Computed values

compound; space group; system; functional; remark; result
β-ITe; -; two-dimensional crystal, 2-layer; r²SCAN+D3(BJ); -; ionization potential 6.03 eV
ZrNbMoN3; P-3m1; -; r2SCAN meta-GGA; -; "lattice constant a 3.001 Å; lattice constant c 16.70 Å"
Ru2AlGa3; C2; -; TM; -; energy of mixing from RuAl2 and RuGa2 in the Fddd structure -4.805 meV/atom
AgAlGa2La; I-4m2; (100) surface plane, 6.4 Å slab; r2SCAN meta-GGA; -; density of states within about 0.2 eV of the Fermi level 0.487 states/eV per atom
As2BaMg2; I4/mmm; (100) surface plane, 17.2 Å slab; PET-OMat-S (machine-learned potential); -; surface energy 0.78 J/m²
SrPt2As2; P21/c; -; PET-OMAD-S (machine-learned potential); -; energy of formation -0.77 eV per atom
SnZrBr6; R-3; -; HISS; -; mean electron mass 0.55 electron masses
IrO2; Pa-3; -; DFT (PBEsol); -; density of states within about 0.4 eV of the Fermi level 0.609 states/eV per atom
CuGe4Pt3Y2; P-4m2; neutral vacant Pt site (4-fold site), 30-atom supercell, elemental reference states; DFT (PBEsol); -; defect formation energy 1.92 eV
Sc5As4Se; I4/m; (110) surface, 18.1 Å film; r2SCAN meta-GGA; -; "mean distance to the nearest neighbour 2.646 Å; distance between the film's outermost nuclei 17.33 Å; shortest distance between two atoms 2.518 Å"
HfMo2O8; P-3m1; -; rev-vdW-DF2; -; hole mass (harmonic mean over directions) 3.295 m_e
BaCu2EuGa4; Amm2; -; DFT (PBEsol); -; "density of states within about 0.4 eV of the Fermi level 1.139 states/eV per atom; spin polarisation near the Fermi level 61.19 %; shear modulus (Hill average) 26.18 GPa; Young's modulus (Hill average) 68.09 GPa; highest zone-centre vibration of the computed cell 225.9 cm⁻¹; largest spin moment on one atom 6.815 μB"
Ti4CoGe3; I4/mcm; (101) surface, 11.0 Å film; HSE06 hybrid DFT; -; calculated band gap 0.00 eV
In3Te2; R-3m; -; vdW-DF3-opt1; -; calculated band gap 0.00 eV
AlN6Sc4Y; C2/m; Sr substitutional on Sc (site 1 of 2), 1/16 substitution; mBEEF; -; "calculated widest gap near the Fermi level 0.975 eV; calculated gap between filled and empty levels 0.000 eV"
Sc3NbPd12; P4/mmm; neutral Sc vacancy (site 1 of 2), 32-atom cell; r2SCAN meta-GGA; -; "mean outward shift of the defect site's first shell of neighbours -0.037 Å; largest shift of a host atom 0.117 Å"
La2Sb; Pnma; (110) surface, 8.1 Å film; r2SCAN meta-GGA; -; "mean distance to the nearest neighbour 3.236 Å; distance between the film's outermost nuclei 7.528 Å; shortest distance between two atoms 3.173 Å"
Cr2MnO8Te; Cmmm; (010) surface plane, 9.6 Å slab; HSE06 hybrid DFT; "not the ground state; doubtful"; electron affinity 6.92 eV
IrNi4; I4/m; (100) surface plane, 8.4 Å slab; DFT-LDA; -; density of states within about 0.2 eV of the Fermi level 1.921 states/eV per atom
LuBiO4; P2/c; (010) surface, 10.8 Å film; rev-vdW-DF2; doubtful: it includes the strain energy of another functional's geometry; surface energy 1.36 J/m²
Ge5S2Se2Te; Cm; -; MACE-MPA-0 (machine-learned potential); "doubtful: it relaxed to a cell whose proportions differ from the given one's by over 8%; without LO-TO splitting"; top optical phonon 246 cm⁻¹
NiO4Te; Imma; (110) surface plane, 8.5 Å slab; r2SCAN meta-GGA; not the ground state; largest spin moment on one atom 0.924 μB
ordered In0.75Al0.25Sb; P3m1; (11-20) surface plane, 9.1 Å slab; r2SCAN meta-GGA; -; surface energy 0.39 J/m²
YMnPdSi2; I-4m2; (100) surface, 6.0 Å film; optB88-vdW; -; net moment 0.66 μB per atom
Au3Ni2PdZn6; I4mm; -; r2SCAN meta-GGA; -; energy of formation -0.28 eV per atom
Cd3Se3TeZn; Cm; (010) surface plane, 10.7 Å slab; r²SCAN+rVV10; -; ionization potential 5.86 eV
Br2In; Pnna; (001) surface plane, 15.5 Å slab; MS1; doubtful: it includes the strain energy of another functional's geometry; surface energy 0.03 J/m²
Ba2Ga4PdZn3; P-4m2; neutral vacant Ba site, simulation box of 30 atoms; optB88-vdW; -; density of states within about 0.4 eV of the Fermi level 0.466 states/eV per atom
Al3Co2PtZr3; P-62m; -; DFT (PBEsol); -; "elastic constant C33 188.8 GPa; elastic constant C44 91.92 GPa; Poisson's ratio (Hill average) 0.321; longitudinal speed of sound in a polycrystal 5.650 km/s; transverse speed of sound in a polycrystal 2.901 km/s; elastic Debye temperature 383.2 K"
Cl4Cs2I2Te; I4/mmm; -; r²SCAN+D3(BJ)-ATM; -; energy of formation -1.44 eV per atom
Se2V; -; I substitutional on Se in a sheet, 1/24 substitution; DFT (PBEsol); -; "lattice constant a 3.281 Å; height between the outermost atoms 3.531 Å; mean distance from the doped site to its 3 nearest neighbours 2.708 Å; change in area per atom 0.513 %"
AuCa2Pd; -; slab cut parallel to the (010) plane, roughly 9 angstroms thick, using the ordered phase's crystallographic axes, outermost gold atoms replaced by copper; DFT-LDA; -; calculated band gap 0.00 eV